| crystal | space group | theory | remark | formation energy referenced to the I4/mcm phases of V2Co and Zr2Co [meV per atom] |
|---|---|---|---|---|
| Co2VZr3 | Fmm2, #42 | hybrid DFT (HSE06) | doubtful: the cell and its end members may not have kept one structure | 106.3 |